DFT results

With harmonic transition-state theory on optB88-vdW//rev-vdW-DF2, we obtain for Si2H6(a) → SiH3SiH2(a) + H(a) on the Mo(110) surface with a preadsorbed chlorine density of 8.9 atoms/nm² (lateral cell area: 1.12 nm²) (remark: the same calculation in rev-vdW-DF2 missed its lab check on clean surfaces' barriers; the layer rearranges into a higher form than its reference, and a lower one may exist; an adsorbed state may be short-lived; the barrier may be far too high, as the top wasn't joined to the reactant; getting through the layer probably has a higher barrier; no saddle, as the path falls straight to the products) a common logarithm of the rate constant of the back reaction in s⁻¹ per site, at 300 °C and unit coverages of 7.2. Calculations on the surface dissociation step AlFI* + * → AlF* + I* on Al/Co-terminated CoAl(110) with harmonic transition-state theory on r²SCAN+rVV10//rev-vdW-DF2 (remark: the same calculation in rev-vdW-DF2 missed its lab check on barriers; the slab's lower magnetic state isn't used) yield a common logarithm of the rate constant of the back reaction in s⁻¹ per site, at 300 °C and unit coverages of 9.2. With harmonic transition-state theory on RPBE//rev-vdW-DF2, we obtain for the reaction Al(CH3)3F* → Al(CH3)3* + F* on Al/Ir-terminated IrAl(110) (remark: a bond is so stretched that an adsorbate may be little more than its pieces) a common logarithm of the rate constant of the back reaction in s⁻¹ per site, at 300 °C and unit coverages of 1.3. Calculations on MoOCl4* → MoCl4* + O* on the Si-terminated Mo5Si3(110) surface with harmonic transition-state theory on optB88-vdW//rev-vdW-DF2 (remark: the same calculation in rev-vdW-DF2 missed its lab check on barriers; a bond is so stretched that an adsorbate may be little more than its pieces; it probably has a faster way to split; further bonds break past the saddle) yield a common logarithm of the rate constant of the back reaction in s⁻¹ per site, at 300 °C and unit coverages of 1.0. With harmonic transition-state theory on rev-vdW-DF2, we obtain for the formation of MoO2NCl* and H* from MoO2(NH)Cl* on the Mo/N-terminated β-Mo2N(001) slab (remark: this method missed its lab check on barriers) a common logarithm of the rate constant of the back reaction in s⁻¹ per site, at 300 °C and unit coverages of 3.8. Calculations on the reaction MoF5* + H* → MoF4* + HF* on Si-terminated Mo3Si(110) with harmonic transition-state theory on rev-vdW-DF2 (remark: this method missed its lab check on barriers; a bond is so stretched that an adsorbate may be little more than its pieces; a lower path, on which other bonds change too, may exist; a lower minimum than the products' lies just after the saddle) yield a common logarithm of the rate constant of the back reaction in s⁻¹ per site, at 300 °C and unit coverages of 4.4. With harmonic transition-state theory on rev-vdW-DF2, we obtain for the reaction CN* → C* + N* on Si-terminated hexagonal MoSi2(10-11) (remark: this method missed its lab check on barriers; a much lower path may exist) a common logarithm of the rate constant of the back reaction in s⁻¹ per site, at 300 °C and unit coverages of -4.3. Calculations on the dissociation of adsorbed W(CH3)2 into adsorbed W(CH3) and CH3 on the Si-terminated (112) surface of tetragonal WSi2 with harmonic transition-state theory on optB88-vdW//rev-vdW-DF2 (remark: the same calculation in rev-vdW-DF2 missed its lab check on barriers; no saddle, as the path falls straight to the products) yield a common logarithm of the rate constant of the back reaction in s⁻¹ per site, at 300 °C and unit coverages of 5.7. Calculations on adsorbed Co(CH2CHCH2)(CO)3 + adsorbed H → adsorbed Co(CO)3 + adsorbed CH3CHCH2 on Si-terminated CoSi2(111) with harmonic transition-state theory on RPBE//rev-vdW-DF2 (remark: the path may rise further; a lower path, on which other bonds change too, may exist; only an estimate, as no saddle converged) yield a common logarithm of the rate constant of the back reaction in s⁻¹ per site, at 300 °C and unit coverages of -6.0. With harmonic transition-state theory on RPBE//rev-vdW-DF2, we obtain for C2H5* dissociation to CH3* + CH2* on TaSi2(10-12)-Si (remark: the surface itself rearranges) a common logarithm of the rate constant of the back reaction in s⁻¹ per site, at 300 °C and unit coverages of -1.8. Calculations on RuCl2(CO)2* → RuCl2(CO)* + CO* on Ru(0001) precovered with 5.9 N atoms/nm² (lateral cell area: 1.02 nm²) with harmonic transition-state theory on optB88-vdW//rev-vdW-DF2 (remark: the same calculation in rev-vdW-DF2 missed its lab check on clean surfaces' barriers; the layer rearranges into a higher form than its reference, and a lower one may exist; the barrier may be too high, as the path starts above the reactants' lowest state; the saddle has no imaginary mode on a rigid slab) yield a common logarithm of the rate constant of the back reaction in s⁻¹ per site, at 300 °C and unit coverages of 0.6. With harmonic transition-state theory on RPBE//rev-vdW-DF2, we obtain for the reaction ScCp3* → Sc(cyclo[CCHCHCHCH])Cp2* + H* on Al/Sc-terminated Al3Sc(111) (remark: the surface itself rearranges; a lower path, on which other bonds change too, may exist) a common logarithm of the rate constant of the back reaction in s⁻¹ per site, at 300 °C and unit coverages of 3.5. With harmonic transition-state theory on RPBE//rev-vdW-DF2, we obtain for the reaction SiH3I* → SiH2I* + H* on Cu(111) a common logarithm of the rate constant of the back reaction in s⁻¹ per site, at 300 °C and unit coverages of 6.6 and a log10 of the reactive sticking probability at 300 °C of -6.5. With harmonic transition-state theory on RPBE//rev-vdW-DF2, we obtain for the reaction Rh(cod)(Cp)* → Rh(Cp)* + cod* on Rh(111) (cod: 1,5-cyclooctadiene) (remark: DFT didn't follow the whole path) a common logarithm of the rate constant of the back reaction in s⁻¹ per site, at 300 °C and unit coverages of -7.9 and a log10 of the reactive sticking probability at 300 °C of -22.8. With harmonic transition-state theory on r²SCAN+rVV10//rev-vdW-DF2, we obtain for the reaction AlH(N(CH3)3)* → Al(N(CH3)3)* + H* on Co(0001) (remark: the same calculation in rev-vdW-DF2 missed its lab check on barriers) a common logarithm of the rate constant of the back reaction in s⁻¹ per site, at 300 °C and unit coverages of 11.4. With harmonic transition-state theory on r²SCAN+rVV10//rev-vdW-DF2, we obtain for the surface dissociation step Si2Cl6* + * → SiCl2SiCl3* + Cl* on Co/Si-terminated CoSi(100) (remark: the same calculation in rev-vdW-DF2 missed its lab check on barriers; an adsorbate has partly split; the slab's lower magnetic state isn't used) a common logarithm of the rate constant of the back reaction in s⁻¹ per site, at 300 °C and unit coverages of 1.7.